Computed values

Q: What does PBE+D3(BJ) give for Ga2SeS in P3m1 (-3% biaxial strain in the (0001) plane)?
A: The V/N is 22.2 Å³/atom.

Task: estimate the r2SCAN result for tetragonal RuCuAl4 in P4/nmm (-2% biaxial strain parallel to (001)) (remark: doubtful).
Answer: strain energy 6.733 meV/atom

Q: What does PBE give for Ge6SSe2Te3 in C2/m (at 6 GPa)?
A: The V/N is 22.3 Å³/atom.

Q: What does vdW-DF-cx give for Hf2ZrSiO8 in I-4m2?
A: The hole effective mass (harmonic mean over directions) is 2.906 m_e.